SevenNet-0 (machine-learned potential) run on HfTiCoNi in Amm2, #38 finished: E_f = -0.5 eV/atom
MACE-MPA-0 (machine-learned potential) run on Ta₃Mn₂Fe in P4/mmm, #123 finished: E_f = -0.2 eV/atom
SOGGA run on HgZn₃S₂Se₂ in Pm, #6 finished: E_f = -0.5 eV/atom
PBEsol run on Sc₅Co₄Ni in P4/mmm, #123 finished: E_f = -0.4 eV/atom
LDA run on Ba4SSe3 in P4/mmm finished: E_f = -2.1 eV/atom
PET-OMAD-S (machine-learned potential) run on MgCuIn in F-43m, #216 finished: E_f = -0.1 eV/atom
WC run on TiV₂Si₆ in C222, #21 (remark: doubtful: it includes the strain energy of another functional's geometry) finished: E_f = -0.6 eV/atom
HSE06 run on Sc₂Sn in I4/mmm, #139 finished: E_f = -0.4 eV/atom
rVV10 run on In₂PbCl₂Br₂ in C2/m, #12 finished: E_f = -1.1 eV/atom
r2SCAN-L run on CaLaAu₂As₂ in P-3m1, #164 finished: E_f = -1.0 eV/atom
AM05 run on Zr₂Si in I4/mcm, #140 finished: E_f = -0.9 eV/atom [lab value: formation enthalpy -210 kJ/mol (298 K)]
MACE-MPA-0 (machine-learned potential) run on Ti₃Nb₂Zn in Cmmm, #65 (remark: doubtful: it relaxed to a cell whose proportions differ from the given one's by over 8%) finished: E_f = -0.1 eV/atom
LDA run on In5P2As3 in I-4m2 finished: E_f = -0.2 eV/atom
mBEEF run on Hf₂InAl in I-4m2, #119 finished: E_f = -0.3 eV/atom
PBEsol run on In₃Al₂PSb₄ in R3m, #160 finished: E_f = -0.1 eV/atom
PET-OMAD-S (machine-learned potential) run on Hg6S3SeTe2 in P3m1 finished: E_f = -0.1 eV/atom
LDA run on ScRh₂Cu in P4/mmm, #123 finished: E_f = -0.5 eV/atom
PET-OMat-S (machine-learned potential) run on L21 HfCu₂Al finished: E_f = -0.3 eV/atom
optB88-vdW run on Ir₂Ni₂GeSi in P4mm, #99 (remark: doubtful: it includes the strain energy of another functional's geometry) finished: E_f = -0.3 eV/atom
HSE06 run on ZrNbGa₂Sb₂ in P4mm, #99 finished: E_f = -0.4 eV/atom
LDA run on Ta₂TiN₃ in Cm, #8 (remark: doubtful: it includes the strain energy of another functional's geometry) finished: E_f = -1.7 eV/atom
LDA run on Mg₃ScGaO₆ in R3m, #160 finished: E_f = -3.1 eV/atom
WC run on Pd₂Ga₃ in P-3m1, #164 finished: E_f = -0.6 eV/atom
HSE06 run on TaGeSe₂ in P-6m2, #187 finished: E_f = -0.5 eV/atom
LDA run on HfNi2As2 in P-3m1 finished: E_f = -0.6 eV/atom
PET-OMat-S (machine-learned potential) run on Mg₃Hf₂Ru in P4/mmm, #123 finished: E_f = -0.2 eV/atom
RPA@r2SCAN run on HfAgGe in P-6m2, #187 finished: E_f = -0.1 eV/atom
PBEsol run on Zr₅Ag in P4/mmm, #123 finished: E_f = 0.0 eV/atom
PET-OMAD-S (machine-learned potential) run on MgPd₂Cu in P4/mmm, #123 (remark: doubtful: it relaxed to a cell whose proportions differ from the given one's by over 8%) finished: E_f = -0.5 eV/atom
r²SCAN run on K2GeSnBi2 in P3m1 finished: E_f = -0.3 eV/atom
MACE-MPA-0 (machine-learned potential) run on NaAgLi2ZrO4 in Cm finished: E_f = -2.1 eV/atom
PBEsol run on Nb3CN2 in Amm2 finished: E_f = -1.0 eV/atom